rev-vdW-DF2//r2SCAN+rVV10 predicts that the reaction Ta(NMe2)5 → Ta(NMe2)4* + NMe2* (dissociative adsorption) on bare TiN(100) (1.16 nm² cell) (remark: not checked against measurements) has an adsorption energy before reaction (negative if bound) of -1.46 eV and a reaction energy at the most stable site found, from separated reactants to product of -2.25 eV.

HSE06-D3(BJ)//r2SCAN+rVV10 gives the reaction SiHCl3(g) + H* → SiHCl2* + HCl(g) (exchange with a surface group; the two bonds swap partners) at a surface Ge atom on H-covered Ge(001)-2×1 (2.56 nm² cell) (remark: not checked against measurements) an adsorption energy before reaction (negative if bound) of -0.47 eV, an energy of the separated products relative to the separated reactants of 0.19 eV, an energy change from separated reactants to products still adsorbed on the surface of -0.05 eV and an E_des of the gaseous product of 0.24 eV.

HSE06-D3(BJ)//r2SCAN+rVV10 gives the etch step (*Si)GeF3 + HF(g) → *SiH + GeF4(g) (HF breaking the last Ge-Si back bond; once the site has reacted with 2 F2) on Si0.5Ge0.5(100)-(2×1), with one F on each dimer atom (at the Ge that starts bonded to F at 1.70, F at 1.76, F at 1.76, F at 2.27 and Si at 2.37 Å, whose 2.37 Å bond breaks, 1.22 nm² cell) (remark: not checked against measurements; one random arrangement of the alloy) a reactant adsorption energy (negative if bound) of -0.26 eV.

rev-vdW-DF2//r2SCAN+rVV10 gives the etch step *La + *OH + HF(g) → *La-F + H2O(g) (HF turning OH into H2O) on hydroxylated hexagonal La2O3(0001), with 10.0 OH per nm² (A_cell = 1.20 nm²) (remark: not checked against measurements; the surface has many forms, and lower ones may exist; the surface is metastable, as it has a lower form) a reactant adsorption energy (negative if bound) of -1.03 eV, a ΔE_rxn with reactants and products at infinite separation of -0.70 eV, a net energy change from separated reactants to separated products at the best site located of -0.87 eV and a relative energy of the adsorbed product state (separated reactants = 0) of -1.27 eV.

r2SCAN+rVV10 predicts that the reaction Al-O-H* + AlMe3 → Al-O-AlMe2* + CH4 (next cycle's ligand exchange; following O-H* + AlMe3 → O-AlMe2* + CH4 and then O-AlMe2* + H2O → O-AlMe(OH)* + CH4 and then O-AlMe(OH)* + H2O → O-Al(OH)2* + CH4; the grafted Al is bonded to one O and one OH of the surface) on α-cristobalite SiO2(101) with 4.9 single silanols per nm² (1.63 nm² cell) (remark: not checked against measurements; the reference surface relaxed to a lower form; the starting fragment isn't quite the equation's) has a reactant adsorption energy (negative if bound) of -1.63 eV, a reaction energy with reactants and products at infinite separation of -1.52 eV, a net energy change from isolated reactants to isolated products at the most favorable site examined of -1.92 eV, a relative energy of the adsorbed product state before desorption (separated reactants = 0) of -1.78 eV and a desorption energy E_des of the gaseous product of 0.26 eV.

HSE06-D3(BJ)//r2SCAN+rVV10 with a CCSD(T) cluster correction predicts that the etch step (*N)SiCl3 + HCl(g) → *NH + SiCl4(g) (HCl breaking the last Si-N back bond; once the site has reacted with 2 HCl) on β-Si₃N₄(0001) (Cl: 6.0 nm⁻², NH: 6.0 nm⁻²) (A_cell = 1.50 nm²) (remark: not checked against measurements; includes the strain of a crowded layer) has a reactant adsorption energy (negative if bound) of -0.16 eV, a ΔE_rxn with reactants and products at infinite separation of -0.87 eV, a relative energy of the adsorbed product state (separated reactants = 0) of -1.38 eV and a desorption energy of the gas-phase product of 0.51 eV.

HSE06-D3(BJ)//r2SCAN+rVV10 predicts that the ligand transfer O* + SiF4 → O-SiF3* + F*, which hands F to a top Hf atom (originally bonded to 6 O) on pristine monoclinic HfO₂(-111) (1.31 nm² slab cell) (remark: not checked against measurements) has an adsorption energy before reaction (negative if bound) of -2.00 eV, a reaction energy referenced to the separated reactants of -2.01 eV and a reaction energy from the separated reactants to the product, at the best site found of -2.14 eV.

RPBE//r2SCAN+rVV10 predicts that the etch step Br2(g) → Br (held as an anion, near the surface but with no covalent bond to it) + Br (on a further Si and a further Si), with the surface's Si-Si parted (the first reaction of Br2 near the Si-Si back bond of (*Si)2(*SiH)SiBr) on H-terminated Si(100)-(2×1) (one H per dimer atom) (A_cell = 1.18 nm²) (remark: not checked against measurements) has a reactant adsorption energy (negative if bound) of 0.11 eV and a ΔE_rxn from isolated reactants to product of 0.71 eV.

rev-vdW-DF2//r2SCAN+rVV10 predicts that the reaction Si2H6(g) → SiH3* + SiH3* (dissociative adsorption; SiH3 goes to the C atom and SiH3 to the Si atom) at an atom of a step's edge and the lower terrace's nearest (bare Si and bare C) on H-covered 4H-SiC(000-1) with bilayer steps, apart from the reacting sites (in-plane supercell area 2.62 nm²) (remark: not checked against measurements) has an adsorption energy before reaction (negative if bound) of -0.32 eV and an energy of reaction, from isolated reactants to product of -2.37 eV.

r2SCAN+rVV10 gives the reaction O-AlMeCl* + H2O2 → O-AlCl(OMe)* + H2O (oxidant's insertion; following O-H* + AlMe2Cl → O-AlMeCl* + CH4; the grafted Al is bonded to one O and two OH of the surface) on hydroxylated α-Al₂O₃(0001) with 15.3 bridging OH per nm² (A_cell = 1.37 nm²) (remark: not checked against measurements) a reactant adsorption energy (negative if bound) of -0.87 eV, a reaction energy with reactants and products at infinite separation of -4.22 eV, a relative energy of the adsorbed product state before desorption (separated reactants = 0) of -4.86 eV and a desorption energy E_des of the gaseous product of 0.64 eV.

rev-vdW-DF2//r2SCAN+rVV10 gives the reaction InMe3 → InMe2* + Me* (dissociative adsorption) on bare GaAs(110) surface (in-plane supercell area 1.35 nm²) (remark: not checked against measurements) an adsorption energy before reaction (negative if bound) of -0.87 eV and an energy of reaction, from isolated reactants to product of -1.49 eV.

rev-vdW-DF2//r2SCAN+rVV10 gives the reaction CCl4(g) → CCl3* + Cl* (dissociative adsorption; CCl3 goes to the Sb atom and Cl to the Al atom) at two bonded surface atoms (bare Al and bare Sb) on AlSb(110) surface without adsorbates (in-plane supercell area 1.61 nm²) (remark: not checked against measurements) an adsorption energy before reaction (negative if bound) of -0.43 eV and an energy of reaction, from isolated reactants to product of -2.38 eV.

ωB97M-V//r2SCAN+rVV10 gives the reaction MeOH → OMe* + H* (dissociative adsorption) on bare AlN(10-10) surface (in-plane supercell area 0.93 nm²) (remark: not checked against measurements) an adsorption energy before reaction (negative if bound) of -1.62 eV and an energy of reaction, from isolated reactants to product of -3.11 eV.

ωB97M-V//r2SCAN+rVV10 gives the ligand transfer F* + TiCl4 → Cl* + TiFCl3, which hands Cl to a top Zr atom (originally bonded to 6 F) on amorphous ZrF₄ (a-ZrF₄) (1.39 nm² slab cell) (remark: not checked against measurements; one site of one small amorphous model) an adsorption energy before reaction (negative if bound) of -0.54 eV, a ΔE (separated reactants → separated products) of 0.04 eV, a reaction energy with products still adsorbed, relative to the separated reactants of -0.61 eV and a desorption energy (E_des) of the gas-phase product of 0.65 eV.

rev-vdW-DF2//r2SCAN+rVV10 gives the ligand transfer F* + AlCl(CH3)2 → Cl* + AlF(CH3)2, which hands Cl to a top In atom (originally bonded to 3 O and 3 F) on In₂O₃(111) (bixbyite, Ia-3, fluorinated surface, 3.4 F/nm²) (1.78 nm² slab cell) (remark: not checked against measurements; the reagent may bind far more strongly at the surface's O) an adsorption energy before reaction (negative if bound) of -2.05 eV.

rev-vdW-DF2//r2SCAN+rVV10 predicts that the reaction O-Ti(OiPr)3* + H2O → O-Ti(OH)(OiPr)2* + iPrOH (co-reactant's ligand exchange; following O-H* + Ti(OiPr)4 → O-Ti(OiPr)3* + iPrOH; the grafted Ti is bonded to two O of the surface) on hydroxylated m-ZrO₂(-111) (4.5 bridging OH nm⁻²) (A_cell = 1.33 nm²) (remark: not checked against measurements) has a reactant adsorption energy (negative if bound) of -0.55 eV, a reaction energy with reactants and products at infinite separation of 0.29 eV, a net energy change from isolated reactants to isolated products at the most favorable site examined of 0.17 eV, a relative energy of the adsorbed product state before desorption (separated reactants = 0) of 0.20 eV and a desorption energy E_des of the gaseous product of 0.09 eV.

RPBE//r2SCAN+rVV10 predicts that the etch step (*C)2(*CH)CH + CH3(g) → (*C)2(*CH)C• + CH4(g) (CH3• taking H) on diamond(100)-(2×1), with one H on each dimer atom (1.01 nm² cell) (remark: not checked against measurements) has a reactant adsorption energy (negative if bound) of 0.02 eV, a ΔE_rxn with reactants and products at infinite separation of -0.22 eV, a relative energy of the adsorbed product state (separated reactants = 0) of -0.15 eV and a desorption energy of the gas-phase product of -0.06 eV.

rev-vdW-DF2//r2SCAN+rVV10 gives the reaction O-H* + Ga(NMe2)3 → O-Ga(NMe2)2* + HNMe2 (first ligand exchange) on hydroxylated β-Ga₂O₃(010) with a terminal-OH coverage of 5.8 per nm² and a bridging-OH coverage of 5.8 per nm² (in-plane supercell area 1.37 nm²) (remark: not checked against measurements) an adsorption energy before reaction (negative if bound) of -1.62 eV and a reaction energy for the lowest-energy site found, between separated reactants and separated products of -1.80 eV.

HSE06-D3(BJ)//r2SCAN+rVV10 predicts that the reaction NH2N(CH3)2(g) → NH2* + N(CH3)2* (dissociative adsorption; NH2 goes to the In atom and N(CH3)2 to the N atom) at two bonded surface atoms (bare In and bare N) on clean InN(10-10) (1.61 nm² cell) (remark: not checked against measurements; a carrier lies partly on the slab's underside) has an adsorption energy before reaction (negative if bound) of -2.01 eV and an energy of reaction, from isolated reactants to product of -2.24 eV.

RPBE//r2SCAN+rVV10 gives the reaction AsH3(g) + H* → AsH2* + H2(g) (exchange with a surface group; the two bonds swap partners) at a surface Sn atom next to Ge on H-covered Ge(001)-2×1 (in-plane supercell area 2.56 nm²) (remark: not checked against measurements) an adsorption energy before reaction (negative if bound) of 0.18 eV, an energy of the separated products relative to the separated reactants of -0.51 eV, an energy change from separated reactants to products still adsorbed on the surface of -0.38 eV and an E_des of the gaseous product of -0.14 eV.

rev-vdW-DF2//r2SCAN+rVV10 gives the reaction B2H6 → H* + B2H5* (dissociative adsorption) on bare Mo(110) surface (in-plane supercell area 1.12 nm²) (remark: not checked against measurements) an adsorption energy before reaction (negative if bound) of -1.10 eV and an energy of reaction, from isolated reactants to product of -1.84 eV.